Q: What does LDA give for a 2D sheet of Nb$_{3}$WTe$_{6}$S$_{2}$ (remark: doubtful: it includes the strain energy of another functional's geometry)?
A: The alloy formation energy referenced to the corresponding W$_{2}$Te$_{3}$S and Nb$_{2}$Te$_{3}$S sheets is -2.381 meV/atom.